Simulation summary

Within HSEsol, the (100) facet of LaAg$_{2}$Al$_{2}$ in P4/nmm, No. 129 (t$_{film}$ = 8.8 Å) (remark: doubtful: it includes the strain energy of another functional's geometry) is found to have a γ$_{surf}$ of 1.2 J m-2.